Calculated properties

PET-OMat-S (machine-learned potential) predicts that BST 50/50 in P4/mmm, tetragonal (+0.8% (001) biaxial strain) has a volume of 12.8 Å³/atom.

PET-OMAD-S (machine-learned potential) gives In2AsPS6 in Imm2 a volume of 23.3 Å³/atom.

r2SCAN meta-GGA predicts that Si3NbHf2N6 in P3m1, trigonal has a volume of 9.6 Å³/atom.

DFT (PBEsol) gives Sc3As2Bi in P63/mmc, hexagonal (cell parameters taken from Sc3P2Bi) a density of states within about 0.4 eV of the Fermi level of 0.357 states/eV per atom.